Simulation summary

CH2NC(CH2)N(a) → CH2CN(a) + CH2N(a) at the Si-terminated NiSi2(111) surface | rev-vdW-DF2 (remark: not checked against measurements) | energy change of the surface reaction, each species adsorbed on its own: 0.48 eV
SiO2 on Si0.75Ge0.25(001) biaxially strained to the Si lattice constant, O vacancy (charge 0; 5.6 Å into the amorphous SiO2 from the interface; nearest its centre are Si at 1.3 Å, Si at 1.4 Å and O at 2.3 Å) in a stack | PBEsol on HSE06 geometries (remark: atoms' shifts narrowly missed their lab check; one small model of the interface; the alloy is an ordered stand-in) | mean initial-state Si 2p core-level shift (CLS) in binding energy due to the defect for 2 atoms at 4.0 Å from its centre (higher in value of 2 inequivalent sets there): 0.12 eV
Ge–H oxidation reaction between the germanium model cluster GeH(GeH3)2-H and H2O2 in water, 6 further explicit waters, etchant at 1 mol/L, one-step oxidation | r2SCAN-D4/SMD//B3LYP-D4 (remark: this method missed its lab check; B3LYP-D4 and ωB97M-V disagree, so the saddle may be misplaced; ωB97M-V's barriers for Ge and SiGe are far above those from measured etch rates) | Gibbs free energy barrier at 25 °C (largest rise from the reactants or any preceding minimum): 89.0 kJ/mol | per-bond log10 TST rate (rate in s⁻¹) for 1 M etchant at T = 25 °C: -2.8
amorphous In-Zn oxide (In:Zn = 1:1), Zn atom (bonded to 4 O; 3.17 Å from the defect) (the higher in coupling of 2 such) at an O vacancy holding two H (charge +2; as one H on metal and a hydroxyl; the missing O was bonded to 3 In and 1 Zn; nearest metals Zn at 1.9 Å, In at 2.2 Å, In at 2.2 Å, In at 2.7 Å and Zn at 3.3 Å) | r2SCAN (remark: such values missed their lab check; a learned potential made the glass; the structure isn't a minimum in HSE06) | zinc-67 quadrupolar coupling C_Q: -14.0 MHz | quadrupolar asymmetry: 0.83
gas-phase reaction Ru(iPr-amd)2(CO)2 → Ru(iPr-amd)2(CO) + CO, iPr-amd: N,N'-diisopropylacetamidinato | ωB97M(2)//PBE0-D3(BJ) (remark: this method missed its lab check) | BDE at 298 K: 200.0 kJ/mol
amorphous In-Ga-Zn oxide (In:Ga:Zn = 1:2:1), In atom (bonded to 6 O at 2.09 to 2.47 Å), defect-free, quenched sample 3 | r2SCAN (remark: such values missed their lab check, which had only other elements; a learned potential made the glass; the sign means little, as η is near 1) | QCC C_Q for In-115: -120 MHz | quadrupolar asymmetry: 0.96
bare W(110) slab, reaction MoCl5 → MoCl5* (between the inhibitors) at a full inhibitor layer of hexanethiol (bound by HexSH → C6H13S* + ½ H2; 6.1 per nm²), less one molecule per cell,, 1.48 nm² cell | rev-vdW-DF2//r2SCAN+rVV10 (remark: not checked against measurements; the adsorbed precursor is ionized, so this holds only at about one per cell; the inhibitors move aside, over an unknown barrier; the reference layer relaxed to a lower form; the top may be a constrained point on the way into the layer) | activation barrier relative to the adsorbed state: 1.47 eV
single Cl atom on freestanding pristine 1L h-BN | RPBE-D3(0) on r2SCAN+rVV10 geometries (remark: barely checked against measurements) | adsorption energy at the most favorable site (isolated-atom reference, positive if exothermic): 0.62 eV | energy relative to ½ Cl2 (at its deepest site): 0.68 eV
reaction Ti(CH3)(Cp)* → Ti(Cp)* + CH3* on Si-terminated C49-TiSi2(021) (axes a < c < b) | rev-vdW-DF2 (remark: this method puts whole depositions too far uphill) | energy change of the surface reaction, each species adsorbed on its own: -1.25 eV
tellurium-doped Si3Ge (P-4m2) with [Te_Ge] = 1.5×10²¹ cm⁻³ (12.5% of that sublattice), ordered alloy, periodic array of neutral dopants, at the undoped r2SCAN lattice, no spin-orbit coupling | TASK on r2SCAN geometries (remark: not checked against measurements) | VBM energy of the doped crystal relative to the pristine VBM, after alignment at the host cores: -0.188 eV | spectral weight retained by the valence band edge: 96 % | proportion of the VBM wavefunction residing on Te: 5.2 % | CBM energy of the doped crystal relative to the pristine CBM, after alignment at the host cores: -0.648 eV | CBM spectral weight: 79 % | Te-projected weight of the conduction-band edge: 11 %
lanthanum ruthenium germanide La2Ru3Ge5 in No. 72, r2SCAN structure, axes c < a < b | r2SCAN | product of bulk resistivity and electron mean free path for current along a, with constant mean free path: 74.6 ×10⁻¹⁶ Ω m² | resistivity–mean free path product for transport along b, constant-λ approximation: 135 ×10⁻¹⁶ Ω m² | resistivity–mean free path product for transport along c, constant-λ approximation: 54.1 ×10⁻¹⁶ Ω m² | ratio λ/⟨σ⟩ of mean free path to direction-averaged conductivity (constant λ): 76.4 ×10⁻¹⁶ Ω m²
bare Mo(110), F atom (in F3W; bonded to W) of the adsorbed product of the step WF4* → WF3* + F* (earlier: WF6 dissociates at its bond to F, then the fragment gives F to the face), coverage 0.89 per nm² | r2SCAN ΔSCF on r2SCAN+rVV10 geometries (remark: not checked against measurements; the product may have lower forms) | BE(F 1s) + Φ(adsorbate-free surface) − BE(F 1s, F bonded to W in WF6 gas): -5.38 eV | F 1s initial-state shift vs. W-bound F in WF6(g), adsorbate-free surface work function added: -2.89 eV | F 1s BE shift due to final-state effects, referenced to F bound to W in WF6 vapor (WF of the adsorbate-free surface added to the BE): -2.49 eV
Ti substituting for Al at the Σ5 (310)[001] symmetric tilt grain boundary in CsCl-type NiAl, one solute atom per 0.78 nm² | r2SCAN (remark: not checked against measurements) | lowest segregation energy, referenced to a substitutional site in bulk NiAl (negative values favour segregation): -0.29 eV
a 6-atom Rh cluster on TiN(111), with a full layer of O in the places of the next N, and H on one O in three, lowest form found, unreacted with the surface | RPBE (remark: the same calculation in r2SCAN+rVV10 missed its lab check; a larger cell may hold a lower, longer shape; rests on an intact structure that is metastable against reacting with the surface; the program warned about an electronic state; an idealized termination) | energy released per atom when isolated adatoms aggregate into the cluster (positive if exothermic): 1.81 eV | E_(N−1) + E_1 − E_N (adsorbed clusters and isolated adatom): 2.11 eV | energy per atom relative to the bulk metal: 2.07 eV | average energy per atom needed to remove all atoms of the cluster from the surface to vacuum as free atoms: 2.91 eV | ΔE of fission into supported clusters of size 4 and 2: 4.19 eV | ΔE of fission into supported clusters of size 3 and 3: 3.87 eV
a-Al2O3 with 7.2 F/nm², reaction Al(NMe2)* + F* + Ga(NMe2)3(g) → Al(NMe2)2* + GaF(NMe2)2(g) at a top Al atom (originally bonded to 2 O and 2 F), 1.11 nm² cell | r2SCAN+rVV10 (remark: not checked against measurements; a state may be metastable; one patch of a glass that a learned potential made; the surface is metastable, as it has a lower form) | reaction energy for uptake of the ligand: 0.53 eV
isolated Tc⁰–In⁰ atom pair, lowest electronic state found, spin-unrestricted | scalar-relativistic r2SCAN | number of spin-up minus spin-down electrons with the atoms 0.8 Å apart: 0.00 | number of spin-up minus spin-down electrons with the atoms 0.9 Å apart: 0.00 | number of spin-up minus spin-down electrons with the atoms 1 Å apart: 0.00 | number of spin-up minus spin-down electrons with the atoms 1.1 Å apart: 0.00 | number of spin-up minus spin-down electrons with the atoms 1.2 Å apart: 0.00 | number of spin-up minus spin-down electrons with the atoms 1.3 Å apart: 0.00
a-InGaZnO4 at a low density of 4.75 g/cm³, O atom (bonded to 2 Ga; to 2 Ga and 1 Zn without the defect; 2.36 Å from the defect) at an O vacancy holding one H (charge +1; as H on metal; the missing O was bonded to 1 In, 2 Ga and 1 Zn; nearest metals Ga at 1.9 Å, Ga at 2.2 Å, In at 2.3 Å, Zn at 2.5 Å and Ga at 3.0 Å) | r2SCAN (remark: not checked against measurements; a learned potential made the glass; without the cell's charged background, about 0.2 eV higher per unit of positive charge; with the core hole its sign may differ) | initial-state O 1s binding energy relative to the average for oxygen in the defect-free film: -0.98 eV | initial-state O 1s core-level binding energy shift relative to the same atom in the defect-free structure: -0.30 eV
CH3NHC adsorbate on the Al/Co-terminated CoAl(110) facet | rev-vdW-DF2 (remark: this method missed its lab check) | formation energy (gas-phase references: CH4, NH3, H2): 1.31 eV
gas-phase dissociation Ta(NtBu)H2 → TaH2 + NtBu | CCSD(T)//ωB97X-D3(BJ) (remark: not checked against measurements; a ground state's spin is unsure) | bond dissociation energy D_0: 6.59 eV
the aqueous cleavage of the Si-O bond of SiH(OH)2-OSiH3 (a cluster model of hydrogen silsesquioxane) by F⁻, 3 further explicit waters, etchant at 1 mol/L, associative path | DLPNO-CCSD(T)/CBS//B3LYP-D4 plus ωB97M-V/SMD solvation (remark: this method missed its lab check) | Gibbs free energy barrier at 25 °C (largest rise from the reactants or any preceding minimum): 55.3 kJ/mol | per-bond log10 TST rate (rate in s⁻¹) for 1 M etchant at T = 25 °C: 3.1
Ni/Si-terminated NiSi(111): SiI3OC(CH3)(CHC(CH3)(O))* -> acac* + SiI3*, acac: acetylacetonate | r2SCAN+rVV10//rev-vdW-DF2 (remark: the same calculation in rev-vdW-DF2 missed its lab check; only an estimate, as no saddle converged) | transition-state energy referenced to the vapor-phase reactant: -1.95 eV
NO* on Si-terminated IrSi(011) (axis setting b < a < c), 1.57 nm² cell | rev-vdW-DF2 (remark: lies above a mixture of thinner and denser layers in rev-vdW-DF2) | surface work function at 5.1 adsorbates/nm²: 6.25 eV | average QTAIM (Bader) charge per adsorbate at 5.1 nm⁻²: -1.76 e
the aqueous oxidation of the Si-H bond of Si(GeH3)2F-H (a cluster model of SiGe) by peracetic acid, 3 further explicit waters, etchant at 1 mol/L, multistep oxidation | r2SCAN-D4/SMD//B3LYP-D4 (remark: this method missed its lab check; the change with temperature is unreliable) | per-bond log10 TST rate (rate in s⁻¹) for 1 M etchant at T = 80 °C: 4.6
niobium vanadium phosphide NbVP in No. 62, r2SCAN structure, axes b < a < c | r2SCAN+SOC | product of bulk resistivity and electron mean free path for current along a, with constant mean free path: 9.50 ×10⁻¹⁶ Ω m² | resistivity–mean free path product for transport along b, constant-λ approximation: 12.5 ×10⁻¹⁶ Ω m² | resistivity–mean free path product for transport along c, constant-λ approximation: 14.4 ×10⁻¹⁶ Ω m² | ratio λ/⟨σ⟩ of mean free path to direction-averaged conductivity (constant λ): 11.8 ×10⁻¹⁶ Ω m²